Within LAK, the neutral point defect Ge_{Si} in ordered Si₁.₅Ge₁.₅N₄ [R3] (vs. pure elements, 28 atoms/cell) (remark: doubtful: it includes the strain energy of another functional's geometry) is found to have a formation energy of 2.30 eV.

Within DFT-LDA, the neutral point defect V_{Ga} (next to 2 S and 2 Te) in Ga₂Te₂S [Cc] (vs. pure elements, 40 atoms/cell) (remark: doubtful: it includes the strain energy of another functional's geometry) is found to have a formation energy of 2.37 eV.

The (001) surface of CoCu₂ [I4/mmm] (film thickness 22.0 Å) was studied in GGA-PBEsol, where its work function equals 4.75 eV.

Within r²SCAN, ScInGa2O6 [Cm] is found to have a computed band gap of 3.15 eV.

The point defect Bi_{Si} (site 1 of 3) in TiSiC₂ [P3m1] (dopant: Bi, 16.7%) was studied in DFT-LDA (remark: doubtful), where its net spin moment of the cell equals 0.001 μB and its largest spin moment on one atom equals 0.000 μB.

Experimentally, MgAu (Pm-3m) has a = 3.266 Å (CsCl type (B2)). B2 MgAu [Pm-3m] was studied in r²SCAN, where its lattice constant a equals 3.266 Å.

Within r2SCAN+D3(BJ)-ATM+SOC, the (100) surface of matlockite-type SrFCl (film thickness 10.4 Å) is found to have an ionization potential of 6.89 eV.

Within GGA-PBEsol, the (10-11) surface of Ni3Au2 [R-3m] (7.0 Å film) is found to have a surface energy of 1.51 J/m².